[a hydrogen-like model (on r2SCAN+rVV10's band mass)] MgHg3S4 (P-43m), interstitial Ag (remark: a hydrogen-like estimate): depth of the defect donor level below the conduction band edge (DD-RSH-CAM functional) = 0.01 eV, distance of the deepest charge transition level from the closer band edge, calculated with DD-RSH-CAM = 0.01 eV